## Ir₂MnGa (P4/mmm)
GGA-PBEsol results
lowest optical phonon at the zone centre (negative if imaginary): 100.2 cm⁻¹

## Ca₂MnO₃ (P-3m1)
PET-OMat-S (machine-learned potential) results
lowest optical phonon at the zone centre (negative if imaginary): 115.3 cm⁻¹